| crystal | space group | case | method | result |
|---|---|---|---|---|
| Cu2ZnSiSe3S | P1, No. 1 | temperature: 300 | Boltzmann equation in r2SCAN | mean lattice thermal conductivity at 300 K by the Boltzmann equation in r2SCAN 4.58 W/(m K); lattice thermal conductivity in its worst direction at 300 K by the Boltzmann equation in r2SCAN 4.32 W/(m K); ratio of the best direction's lattice thermal conductivity to the worst's at 300 K by the Boltzmann equation in r2SCAN 1.10; mean width of the phonons, as a share of their frequency, at 300 K by the Boltzmann equation in r2SCAN 2.46 %; share of the lattice thermal conductivity that is tunnelling between modes at 300 K by the Boltzmann equation in r2SCAN 2.18 % |
| Al5As3S3 | Cm, No. 8 | temperature: 300, grain: 20 | Boltzmann equation in r2SCAN | mean lattice thermal conductivity at 300 K by the Boltzmann equation in r2SCAN 20.62 W/(m K); lattice thermal conductivity in its worst direction at 300 K by the Boltzmann equation in r2SCAN 18.19 W/(m K); ratio of the best direction's lattice thermal conductivity to the worst's at 300 K by the Boltzmann equation in r2SCAN 1.24; mean width of the phonons, as a share of their frequency, at 300 K by the Boltzmann equation in r2SCAN 0.48 %; share of the lattice thermal conductivity that is tunnelling between modes at 300 K by the Boltzmann equation in r2SCAN 0.40 %; mean lattice thermal conductivity in r2SCAN at 300 K in grains of 20 nm 3.39 W/(m K) |
| Cu2ZnSiTe2Se2 | C2, No. 5 | temperature: 300 | Boltzmann equation in r2SCAN | mean lattice thermal conductivity at 300 K by the Boltzmann equation in r2SCAN 3.77 W/(m K); lattice thermal conductivity in its worst direction at 300 K by the Boltzmann equation in r2SCAN 3.30 W/(m K); ratio of the best direction's lattice thermal conductivity to the worst's at 300 K by the Boltzmann equation in r2SCAN 1.28; mean width of the phonons, as a share of their frequency, at 300 K by the Boltzmann equation in r2SCAN 2.76 %; share of the lattice thermal conductivity that is tunnelling between modes at 300 K by the Boltzmann equation in r2SCAN 2.97 % |
| ordered Mg0.75Hg0.25S | Pmn21, No. 31 | temperature: 300 | Boltzmann equation in r2SCAN | mean lattice thermal conductivity at 300 K by the Boltzmann equation in r2SCAN 3.92 W/(m K); lattice thermal conductivity in its worst direction at 300 K by the Boltzmann equation in r2SCAN 3.37 W/(m K); ratio of the best direction's lattice thermal conductivity to the worst's at 300 K by the Boltzmann equation in r2SCAN 1.25; mean width of the phonons, as a share of their frequency, in r2SCAN at 300 K 1.9 %; share of the lattice thermal conductivity that is tunnelling between modes in r2SCAN at 300 K 5.23 % |